1. an extra H atom in amorphous Ir45Ta55, in one cell, at the highest saddle of the easiest endless path, with nearby atoms Ir 1.70, Ta 1.86, Ta 1.86 Å away: r2SCAN (remark: a learned potential made the glass) imaginary vibrational frequency of H in the fixed host (lowest of three modes) 640 cm⁻¹, vibrational frequency of H in the fixed host (middle of three modes) 1681 cm⁻¹, vibrational frequency of H in the fixed host (highest of three modes) 1745 cm⁻¹
2. additional H atom in a-Ta$_{36}$Si$_{14}$N$_{50}$, in one cell, at the highest saddle of the easiest endless path, with nearby atoms Si 1.56, Ta 1.81, Ta 1.84 Å away: r2SCAN (remark: a learned potential made the glass) imaginary vibrational frequency of H in the fixed host (lowest of three modes) 753 cm⁻¹, vibrational frequency of H in the fixed host (middle of three modes) 1687 cm⁻¹, vibrational frequency of H in the fixed host (highest of three modes) 2025 cm⁻¹
3. an extra H atom in amorphous Cu50Zr50, in one cell, at the highest saddle of the easiest endless path, with nearby atoms Zr 1.91, Zr 1.92, Zr 1.92 Å away: r2SCAN (remark: a learned potential made the glass) imaginary vibrational frequency of H in the fixed host (lowest of three modes) 573 cm⁻¹, vibrational frequency of H in the fixed host (middle of three modes) 1594 cm⁻¹, vibrational frequency of H in the fixed host (highest of three modes) 1657 cm⁻¹